Computed values

Q: What does r2SCAN+rVV10 give for Ba6Te5Se in C2/m (at 600 K)?
A: The cubic anharmonic force as a percentage of the harmonic force at classical thermal displacements is 28 and the percentage of the inverse lifetime of heat-carrying phonons due to four-phonon collisions is 21.

Q: What does r2SCAN meta-GGA give for CuGa<sub>3</sub>P<sub>2</sub>Se<sub>2</sub> in P-4m2, No. 115 (at a temperature of 300 K)?
A: The cubic anharmonic force as a percentage of the harmonic force at classical thermal displacements is 18, the percentage of the inverse lifetime of heat-carrying phonons due to four-phonon collisions is 12 and the percent of lattice heat conduction due to interband phonon tunneling is 1.

Q: What does r2SCAN meta-GGA give for CaFPZn in P4/nmm, No. 129 (at a temperature of 600 K)?
A: The cubic anharmonic force as a percentage of the harmonic force at classical thermal displacements is 30, the percentage of the inverse lifetime of heat-carrying phonons due to four-phonon collisions is 16 and the percent of lattice heat conduction due to interband phonon tunneling is 13.

Task: estimate the r2SCAN+rVV10 result for gamma-GeSe in P6<sub>3</sub>mc, No. 186 (at a temperature of 600 K).
Answer: cubic anharmonic force as a percentage of the harmonic force at classical thermal displacements 27, percentage of the inverse lifetime of heat-carrying phonons due to four-phonon collisions 12 and percent of lattice heat conduction due to interband phonon tunneling 5